Simulation summary

hybrid DFT (HSE06) run on Mo3WO8F8 [Imm2] finished: calculated bandgap energy = 4.09 eV
hybrid DFT (HSE06) run on Zr3O4 [Fmmm] finished: calculated bandgap energy = 0.00 eV